Calculated properties

Formula	Case	Method	Remark	Result
an isolated pair of neutral He and Ne atoms	lowest electronic state found, positive if the Ne end is positive	scalar-relativistic r2SCAN	-	dipole moment (1.2 Å apart) 0.36 D; dipole moment (1.3 Å apart) 0.23 D; dipole moment (1.4 Å apart) 0.14 D; dipole moment (1.5 Å apart) 0.09 D; dipole moment (1.6 Å apart) 0.06 D; dipole moment (1.8 Å apart) 0.02 D
gaseous Mn(CO)2	name: dicarbonylmanganese	PBE0-D3(BJ)//ωB97X-D3(BJ)	not checked against measurements; a ground state's spin is unsure	adiabatic electron affinity 0.71 eV; anion vertical detachment energy 0.82 eV
aqueous cleavage of the Si-O bond of Si(CH(CH3)2)(OH)2-OSiH3 (a cluster model of a low-k film or a silane's monolayer) by HF with H3O⁺	3 further explicit waters, etchant at 1 mol/L, its parts already together, associative path	ωB97M-V/SMD//B3LYP-D4	this method missed its lab check	Gibbs energy of the third intermediate relative to the separated reactants (adduct, 25 °C) 42.3 kJ/mol; Gibbs energy of the product complex relative to the separated reactants (25 °C) 10.2 kJ/mol
TaI3 adsorbed on the N termination of epsilon-TaN(10-11)	-	detailed balance with unit sticking on r2SCAN+rVV10//rev-vdW-DF2	the same calculation in rev-vdW-DF2 missed its lab check on binding energies; some starts fell apart, so it may be short-lived	log10 of the desorption rate constant in s⁻¹ (200 °C) -53.3; log10 of the desorption rate constant in s⁻¹ (300 °C) -40.7; log10 of the desorption rate constant in s⁻¹ (400 °C) -31.9
Ga(NMe2)3 adsorbed on hydroxylated β-Ga2O3(010), with 5.8 terminal OH and 5.8 bridging OH per nm²	coverage 0.73 per nm², intact	ωB97M-V//r2SCAN+rVV10	not checked against measurements; counts from the monomer, though the vapour can be largely dimers; at best metastable, as a reacted form is lower in r2SCAN+rVV10	adsorption energy (negative if bound) -1.88 eV
CH2CC* → CHCC* + H* on the Si-terminated TaSi2(10-12) surface	-	harmonic transition-state theory on rev-vdW-DF2	this method missed its lab check on barriers; the surface itself rearranges	log10 of the backward rate constant in s⁻¹ (300 °C, per site at unit coverages) 4.9
clean GaN(0001)-2×2 with Ga adatoms	reaction GaCl3(g) → GaCl2* + Cl* (dissociative adsorption; GaCl2 goes to the Ga adatom and Cl to the Ga rest atom) at an adatom and the nearest rest atom (bare Ga and bare Ga), 1.05 nm² cell	RPBE//r2SCAN+rVV10	not checked against measurements	adsorption energy before reaction (negative if bound) -1.87 eV; reaction energy (from the separated reactants to the product) -2.07 eV
a-Ga-Zn-O (Ga:Zn = 5:1) containing an H_i defect	174-atom sample no. 4	HISS	a learned potential made the glass; not checked against measurements	transition level below conduction band (+1/-1, between each charge's most stable site, counting only the hydride at -1) -0.02 eV; transition level below conduction band (+1/-1, between each charge's most stable site) -0.02 eV